Simulation summary

PdIn3 in No. 63 | revTPSS | formation enthalpy -0.31 eV/atom
Ag2S in No. 224 | r²SCAN+rVV10 | formation enthalpy 0.00 eV/atom; vs experiment: Ag2S (α): formation enthalpy -32.6 kJ/mol (298.15 K)